First-principles data

MgNi3Rh3P4(11-21) slab in P-6m2, no. 187, no spin / r²SCAN / surface energy σ 1.41 J m⁻²
Ca2(O2)F2(111) slab in P2_1/m, no. 11 / r2SCAN+rVV10 / surface energy σ 0.87 J m⁻²
Al4C2SeS(112) slab in I-4, no. 82 / r²SCAN (remark: may be polar) / surface energy σ 2.01 J m⁻²
Ba2Sn(111) slab in Fm-3m, no. 225 / r²SCAN / surface energy σ 0.33 J m⁻²
NbTeI3(111) slab in P2/c, no. 13 / r2SCAN+rVV10 / surface energy σ 0.20 J m⁻²
La3Al2I4 in P-3m1, (0001) surface / r²SCAN / surface energy σ 0.03 J m⁻²
ScTaBe7(0001) slab in R-3m, no. 166 / r²SCAN / surface energy σ 2.19 J m⁻²
MgCo2O4(10-2) slab in P2/m, no. 10, no spin / r²SCAN / surface energy σ 1.56 J m⁻²